[TASK on r2SCAN geometries] heavily doped GaAs (F-43m) with 3.12% substitution of Ga by Mn ([Mn] = 6.9×10²⁰ cm⁻³), periodically repeated neutral impurity with -43m point symmetry, at the pure host's r2SCAN lattice constants, SOC not included (remark: the same calculation in HSE06 missed its lab check): ΔEBM (pristine host, rigid-band model, equal hole density) = 0.421 eV, m_opt (pristine host, rigid-band model, equal hole density) = 0.400 mₑ, unscreened plasma energy of the undoped host in the rigid-band approximation at the same hole concentration = 1.54 eV
[LAK on r2SCAN geometries] R3m-structured InGaZnO₄ with 4.9×10²⁰ Sb atoms per cubic centimeter in place of 4% of its Zn atoms, host crystal with unmixed Ga and Zn layers at its undoped r2SCAN lattice constants, regularly spaced neutral dopants on sites with mirror symmetry only, without spin-orbit effects (remark: the same calculation in HSE06 missed its lab check): BM shift (undoped host, RBA, same electron density n) = 0.766 eV, optical mass for the same number of electrons added to the frozen bands of the undoped host = 0.359 mₑ, unscreened plasma energy of the undoped host in the rigid-band approximation at the same electron concentration = 1.37 eV
[DFT (r2SCAN)] Se-doped InN (P63mc, 1.39% of N sites substituted, 4.5×10²⁰ cm⁻³), periodic charge-neutral doping, pristine r2SCAN lattice constants, SOC not included (remark: the same calculation in HSE06 missed its lab check): optical gap widening in a charged cell of the undoped host with as many extra electrons and a uniform positive background = 1.351 eV, optical effective mass for the same electron doping modelled by a uniform neutralising background instead of dopants = 0.334 mₑ, unscreened plasma energy Ep of the undoped host with an equal conduction-electron density on a uniform positive background = 1.36 eV
[DFT (r2SCAN)] heavily doped InSb (F-43m) with 3.12% substitution of In by Sn ([Sn] = 4.5×10²⁰ cm⁻³), periodically repeated neutral impurity, at the pure host's r2SCAN+rVV10 lattice constants, SOC not included (remark: the same calculation in HSE06 missed its lab check; the sampled k-points may miss some valleys): optical gap widening in a charged cell of the undoped host with as many extra electrons and a uniform positive background = 1.009 eV, optical effective mass for the same electron doping modelled by a uniform neutralising background instead of dopants = 0.180 mₑ, unscreened plasma energy Ep of the undoped host with an equal conduction-electron density on a uniform positive background = 1.86 eV
[TASK on r2SCAN+rVV10 geometries] γ-InSe in space group R3m with Br on 3.12% of its Se sites, N(Br) = 5.3×10²⁰ cm⁻³, bulk layered crystal, periodic array of neutral dopants, site bound to 3 In within the top half of its layer (z axis), at the pristine r2SCAN+rVV10 lattice, dopant on a 3m site, spin-orbit coupling not included (remark: the same calculation in HSE06 missed its lab check; another form is close in energy, and other methods may prefer it; the sampled k-points may miss some valleys): optical gap widening in a charged cell of the undoped host with as many extra electrons and a uniform positive background = 0.813 eV, optical effective mass for the same electron doping modelled by a uniform neutralising background instead of dopants = 0.392 mₑ, unscreened plasma energy Ep of the undoped host with an equal conduction-electron density on a uniform positive background = 1.37 eV
[TASK on r2SCAN geometries] InAs (F-43m) with Mn on 3.12% of the In sites (5.6×10²⁰ cm⁻³), periodic array of neutral dopants, at the undoped r2SCAN+rVV10 lattice, no spin-orbit coupling (remark: the same calculation in HSE06 missed its lab check): ΔEBM (pristine host, rigid-band model, equal hole density) = 0.365 eV, m_opt (pristine host, rigid-band model, equal hole density) = 0.460 mₑ, unscreened plasma energy of the undoped host in the rigid-band approximation at the same hole concentration = 1.29 eV
[LAK on r2SCAN geometries] GaN (hexagonal, P63mc) with 2.78% Ti occupancy on the Ga site (1.2×10²¹ cm⁻³), neutral dopants repeated periodically, r2SCAN lattice constants of the undoped host, site symmetry m (Cs), SOC neglected (remark: the same calculation in HSE06 missed its lab check; another form is close in energy, and other methods may prefer it; dopant states pin the Fermi level, so the carrier count is an estimate): BM shift (undoped host, RBA, same electron density n) = 0.315 eV, optical mass for the same number of electrons added to the frozen bands of the undoped host = 0.249 mₑ, unscreened plasma energy of the undoped host in the rigid-band approximation at the same electron concentration = 0.636 eV
[LAK on r2SCAN geometries] β-Ga₂O₃ (space group C2/m) doped with 3.2×10²¹ cm⁻³ I (5.56% substitution on the O sublattice), neutral-dopant supercell, site adjacent to 3 Ga atoms (1 on tetrahedral sites), cell held at the pristine r2SCAN lattice, spin-orbit coupling omitted (remark: the same calculation in HSE06 missed its lab check): BM shift (undoped host, RBA, same electron density n) = 1.893 eV, optical mass for the same number of electrons added to the frozen bands of the undoped host = 0.587 mₑ, unscreened plasma energy of the undoped host in the rigid-band approximation at the same electron concentration = 2.73 eV
[LAK on r2SCAN geometries] heavily doped InSb (F-43m) with 3.12% substitution of In by Ge ([Ge] = 4.5×10²⁰ cm⁻³), periodically repeated neutral impurity, at the pure host's r2SCAN+rVV10 lattice constants, SOC not included (remark: the same calculation in HSE06 missed its lab check): BM shift (undoped host, RBA, same electron density n) = 0.936 eV, optical mass for the same number of electrons added to the frozen bands of the undoped host = 0.185 mₑ, unscreened plasma energy of the undoped host in the rigid-band approximation at the same electron concentration = 1.83 eV
[LAK on r2SCAN geometries] heavily doped GaSb (F-43m) with 3.12% substitution of Ga by Ge ([Ge] = 5.5×10²⁰ cm⁻³), periodically repeated neutral impurity, at the pure host's r2SCAN+rVV10 lattice constants, SOC not included (remark: the same calculation in HSE06 missed its lab check; the sampled k-points may miss some valleys): optical gap widening in a charged cell of the undoped host with as many extra electrons and a uniform positive background = 0.494 eV, optical effective mass for the same electron doping modelled by a uniform neutralising background instead of dopants = 0.178 mₑ, unscreened plasma energy Ep of the undoped host with an equal conduction-electron density on a uniform positive background = 2.06 eV
[TASK on r2SCAN geometries] heavily doped ZnTe (F-43m) with 3.12% substitution of Zn by Li ([Li] = 5.6×10²⁰ cm⁻³), periodically repeated neutral impurity, at the pure host's r2SCAN+rVV10 lattice constants, SOC not included (remark: the same calculation in HSE06 missed its lab check): blue shift of the absorption edge = 0.289 eV, optical effective mass of the valence-band holes = 0.535 mₑ, ωp (unscreened) = 1.20 eV
[LAK on r2SCAN geometries] heavily doped CdTe (F-43m) with 3.12% substitution of Cd by Na ([Na] = 4.5×10²⁰ cm⁻³), periodically repeated neutral impurity, at the pure host's r2SCAN+rVV10 lattice constants, SOC not included (remark: the same calculation in HSE06 missed its lab check): ΔEBM (pristine host, rigid-band model, equal hole density) = 0.250 eV, m_opt (pristine host, rigid-band model, equal hole density) = 0.619 mₑ, unscreened plasma energy of the undoped host in the rigid-band approximation at the same hole concentration = 1.00 eV
[TASK on r2SCAN geometries] heavily doped CdTe (F-43m) with 3.12% substitution of Te by P ([P] = 4.5×10²⁰ cm⁻³), periodically repeated neutral impurity, at the pure host's r2SCAN+rVV10 lattice constants, SOC not included (remark: the same calculation in HSE06 missed its lab check): ΔEBM (pristine host, rigid-band model, equal hole density) = 0.241 eV, m_opt (pristine host, rigid-band model, equal hole density) = 0.619 mₑ, unscreened plasma energy of the undoped host in the rigid-band approximation at the same hole concentration = 1.00 eV
[DFT (r2SCAN)] InGaZnO₄ (space group R3m) doped with 1.4×10²¹ cm⁻³ Ta on 11.1% of the Zn sites, host crystal with unmixed Ga and Zn layers at its undoped r2SCAN lattice constants, regularly spaced neutral dopants on sites with mirror symmetry only, without spin-orbit effects (remark: the same calculation in HSE06 missed its lab check; another form is close in energy, and other methods may prefer it): BM shift (undoped host, RBA, same electron density n) = 1.882 eV, optical mass for the same number of electrons added to the frozen bands of the undoped host = 0.639 mₑ, unscreened plasma energy of the undoped host in the rigid-band approximation at the same electron concentration = 2.42 eV
[TASK on r2SCAN geometries] heavily doped ZnTe (F-43m) with 3.12% substitution of Te by Sb ([Sb] = 5.6×10²⁰ cm⁻³), periodically repeated neutral impurity, at the pure host's r2SCAN+rVV10 lattice constants, SOC not included (remark: the same calculation in HSE06 missed its lab check): ΔEBM (pristine host, rigid-band model, equal hole density) = 0.281 eV, m_opt (pristine host, rigid-band model, equal hole density) = 0.518 mₑ, unscreened plasma energy of the undoped host in the rigid-band approximation at the same hole concentration = 1.22 eV
[LAK on r2SCAN geometries] ZnSe (F-43m) with P on 6.25% of the Se sites (1.4×10²¹ cm⁻³), periodic array of neutral dopants, at the undoped r2SCAN lattice, no spin-orbit coupling (remark: the same calculation in HSE06 missed its lab check): ΔEBM (pristine host, rigid-band model, equal hole density) = 0.414 eV, m_opt (pristine host, rigid-band model, equal hole density) = 0.741 mₑ, unscreened plasma energy of the undoped host in the rigid-band approximation at the same hole concentration = 1.60 eV
[HSE06 on r2SCAN geometries] heavily doped InSb (F-43m) with 3.12% substitution of In by Be ([Be] = 4.5×10²⁰ cm⁻³), periodically repeated neutral impurity, at the pure host's r2SCAN+rVV10 lattice constants, SOC not included (remark: this method missed its lab check): blue shift of the absorption edge = 0.409 eV, optical effective mass of the valence-band holes = 0.376 mₑ, ωp (unscreened) = 1.29 eV
[TASK on r2SCAN geometries] ZnO (hexagonal, P63mc) with 6.25% Mo occupancy on the Zn site (2.6×10²¹ cm⁻³), neutral dopants repeated periodically, r2SCAN lattice constants of the undoped host, site symmetry m (Cs), SOC neglected (remark: the same calculation in HSE06 missed its lab check; another form is close in energy, and other methods may prefer it; dopant states pin the Fermi level, so the carrier count is an estimate): BM shift (undoped host, RBA, same electron density n) = 1.694 eV, optical mass for the same number of electrons added to the frozen bands of the undoped host = 0.522 mₑ, unscreened plasma energy of the undoped host in the rigid-band approximation at the same electron concentration = 2.30 eV
[DFT (r2SCAN)] GaAlAs2 (P-4m2) with Se on 3.12% of the As sites (6.8×10²⁰ cm⁻³), ordered alloy, periodic array of neutral dopants, at the undoped r2SCAN lattice, no spin-orbit coupling (remark: the same calculation in HSE06 missed its lab check; the sampled k-points may miss some valleys): optical gap widening in a charged cell of the undoped host with as many extra electrons and a uniform positive background = 0.365 eV, optical effective mass for the same electron doping modelled by a uniform neutralising background instead of dopants = 0.329 mₑ, unscreened plasma energy Ep of the undoped host with an equal conduction-electron density on a uniform positive background = 1.69 eV
[TASK on r2SCAN geometries] R3m-structured InGaZnO₄ with 4.9×10²⁰ Ti atoms per cubic centimeter in place of 4% of its Zn atoms, gallium and zinc occupying different crystal layers, neutral dopant superlattice, r2SCAN cell parameters of the undoped host, SOC excluded (remark: the same calculation in HSE06 missed its lab check): BM shift (undoped host, RBA, same electron density n) = 1.058 eV, optical mass for the same number of electrons added to the frozen bands of the undoped host = 0.424 mₑ, unscreened plasma energy of the undoped host in the rigid-band approximation at the same electron concentration = 1.79 eV
[LAK on r2SCAN geometries] GaAlAs₂ (space group P-4m2) in which Si replaces 3.12% of the Al atoms (3.4×10²⁰ cm⁻³), ordered-alloy model without spin-orbit coupling, periodic arrangement of neutral dopant atoms, undoped bulk r2SCAN cell dimensions (remark: the same calculation in HSE06 missed its lab check; the sampled k-points may miss some valleys): optical gap widening in a charged cell of the undoped host with as many extra electrons and a uniform positive background = 0.182 eV, optical effective mass for the same electron doping modelled by a uniform neutralising background instead of dopants = 0.311 mₑ, unscreened plasma energy Ep of the undoped host with an equal conduction-electron density on a uniform positive background = 1.23 eV
[DFT (r2SCAN)] heavily doped GaSb (F-43m) with 3.12% substitution of Sb by Te ([Te] = 5.5×10²⁰ cm⁻³), periodically repeated neutral impurity, at the pure host's r2SCAN+rVV10 lattice constants, SOC not included (remark: the same calculation in HSE06 missed its lab check; the sampled k-points may miss some valleys): optical gap widening in a charged cell of the undoped host with as many extra electrons and a uniform positive background = 0.587 eV, optical effective mass for the same electron doping modelled by a uniform neutralising background instead of dopants = 0.170 mₑ, unscreened plasma energy Ep of the undoped host with an equal conduction-electron density on a uniform positive background = 2.11 eV
[HSE06 on r2SCAN geometries] Te-doped InN (P63mc, 2.78% of N sites substituted, 8.9×10²⁰ cm⁻³), periodic charge-neutral doping, pristine r2SCAN lattice constants, SOC not included (remark: this method missed its lab check): BM shift (undoped host, RBA, same electron density n) = 1.732 eV, optical mass for the same number of electrons added to the frozen bands of the undoped host = 0.383 mₑ, unscreened plasma energy of the undoped host in the rigid-band approximation at the same electron concentration = 1.79 eV
[LAK on r2SCAN geometries] Al-doped cubic ZnS (F-43m) with 3.12% of the Zn sites substituted (8.0×10²⁰ cm⁻³), periodic charge-neutral doping, pristine r2SCAN lattice constants, SOC not included (remark: the same calculation in HSE06 missed its lab check; the sampled k-points may miss some valleys): optical gap widening in a charged cell of the undoped host with as many extra electrons and a uniform positive background = 1.039 eV, optical effective mass for the same electron doping modelled by a uniform neutralising background instead of dopants = 0.462 mₑ, unscreened plasma energy Ep of the undoped host with an equal conduction-electron density on a uniform positive background = 1.54 eV